At the HSE03 level, Si substituting for Ga (7-fold site) in Ba4Ga2O (P21/m) (1 in 8) shows a mean density of states in a window of roughly ±0.4 eV centred on E<sub>F</sub> of 0.645 states/eV per atom.